Formula, Symmetry, System, Theory, Remark, Result
IrRhO4, Cmmm, -, GGA-PBE, -, "near-Fermi-level density of states (DOS, window half-width ≈ 0.4 eV) 0.518 states/eV per atom; Voigt–Reuss–Hill shear modulus 99.82 GPa; Young's modulus (Voigt–Reuss–Hill average) 264.2 GPa; maximum zone-centre vibrational frequency of the computational cell 718.4 cm⁻¹; isotropically averaged Drude plasma energy 3.309 eV; bulk resistivity × MFP, directional mean 13.47 10⁻¹⁶ Ω m²"
TiHfCN, R-3m, -, r²SCAN, -, "near-Fermi-level density of states (DOS, window half-width ≈ 0.4 eV) 0.293 states/eV per atom"
Ta3CrSe8, -, isolated sheet, LDA, -, "near-Fermi-level density of states (DOS, window half-width ≈ 0.4 eV) 0.379 states/eV per atom; spin polarization around the Fermi energy -9.91 %; largest atomic spin magnetic moment 1.585 μ_B"
PtAl2, I4/mmm, "Ag substituting for Pt, under +1% of biaxial strain in the (001) plane, 1 in 8", GGA-PBE, -, "near-Fermi-level density of states (DOS, window half-width ≈ 0.4 eV) 0.396 states/eV per atom"
SrLiSn, P63/mmc, -, r²SCAN+rVV10, -, "near-Fermi-level density of states (DOS, window half-width ≈ 0.4 eV) 0.157 states/eV per atom"
Nb2Mo2Ge3Si5, Amm2, "neutral Si-site vacancy (VSi) (next to 1 Ge, 3 Mo, 2 Nb and 4 Si), 36-atom supercell", LAK, -, "near-Fermi-level density of states (DOS, window half-width ≈ 0.4 eV) 0.369 states/eV per atom"
HfZrN2, P-3m1, "neutral N vacancy (next to 6 Zr), 36-atom cell", GGA-PBEsol, -, "near-Fermi-level density of states (DOS, window half-width ≈ 0.4 eV) 0.323 states/eV per atom"
CaLaCu4Ge4, C2/m, "neutral Cu self-interstitial (Cu_i), 30-atom supercell", GGA-PBE, -, "near-Fermi-level density of states (DOS, window half-width ≈ 0.4 eV) 0.307 states/eV per atom"
MgLa2Ni2, P4/mbm, -, PW91, -, "near-Fermi-level density of states (DOS, window half-width ≈ 0.4 eV) 0.730 states/eV per atom"
NiB, Cmcm, "Cu substituting for Ni, 1 in 12", GGA-PBEsol, -, "near-Fermi-level density of states (DOS, window half-width ≈ 0.4 eV) 0.323 states/eV per atom"
TaNb2CN2, P3m1, "neutral Ta vacancy, 24-atom cell", SCAN, -, "near-Fermi-level density of states (DOS, window half-width ≈ 0.4 eV) 0.309 states/eV per atom"
Sr2HgBi2, Ibam, -, PBE+D3, -, "near-Fermi-level density of states (DOS, window half-width ≈ 0.4 eV) 0.243 states/eV per atom"
HfSnS4, C2/m, "Al substitutional on Sn (AlSn), 25% Al doping", vdW-DF, doubtful, "near-Fermi-level density of states (DOS, window half-width ≈ 0.4 eV) 0.267 states/eV per atom"
Fe3CoB2, Fmm2, -, GGA-PBE, -, "near-Fermi-level density of states (DOS, window half-width ≈ 0.4 eV) 0.793 states/eV per atom; spin polarization around the Fermi energy -19.75 %; largest atomic spin magnetic moment 1.932 μ_B"
WMoGeSi3, P4mm, "Pb substitutional on Mo (PbMo), 1 in every 4 substituted", r²SCAN, -, "near-Fermi-level density of states (DOS, window half-width ≈ 0.4 eV) 0.314 states/eV per atom"
C15 HfZn2, -, "Ta substitutional on Hf (TaHf), 25% Ta doping", SCAN, doubtful, "near-Fermi-level density of states (DOS, window half-width ≈ 0.4 eV) 0.791 states/eV per atom"
SnGe2Sb2Te6, Cm, "Ga substitutional on Ge (GaGe) (site 1 of 2), 1 in every 6 substituted", rVV10, -, "near-Fermi-level density of states (DOS, window half-width ≈ 0.4 eV) 0.222 states/eV per atom"
Cu2TlTe2, I4/mmm, -, SCAN, -, "near-Fermi-level density of states (DOS, window half-width ≈ 0.4 eV) 0.330 states/eV per atom"
ordered TiGe0.5Si1.5, P2, "Nb substitutional on Ti (NbTi) (next to 2 Ge and 8 Si), 25% Nb doping", PW91, -, "near-Fermi-level density of states (DOS, window half-width ≈ 0.4 eV) 0.293 states/eV per atom"
WTaO4, P-421m, "neutral Ta-site vacancy (VTa), 24-atom supercell", revPBE, -, "near-Fermi-level density of states (DOS, window half-width ≈ 0.4 eV) 0.364 states/eV per atom"
ZrNi4Zn, F-43m, "neutral Ni-site vacancy (VNi), 24-atom supercell", LDA, -, "near-Fermi-level density of states (DOS, window half-width ≈ 0.4 eV) 0.688 states/eV per atom"
LiOsO3, R-3c, -, GGA-PBEsol, -, "near-Fermi-level density of states (DOS, window half-width ≈ 0.4 eV) 0.562 states/eV per atom"
SrIr2, Fd-3m, "neutral interstitial N (N_i), 24-atom supercell", r²SCAN, -, "near-Fermi-level density of states (DOS, window half-width ≈ 0.4 eV) 0.722 states/eV per atom"
LiScTaS4, P2/m, "Cl substitutional on S (ClS) (5-fold site), 6.25% Cl doping", GGA-PBE, -, "near-Fermi-level density of states (DOS, window half-width ≈ 0.4 eV) 0.233 states/eV per atom"